Calculated properties

According to DFT (PBEsol), the (110) surface plane of diamond-cubic germanium (6.0-Å-thick slab passivated with hydrogen) has a calculated Eg (direct) of 1.448 eV.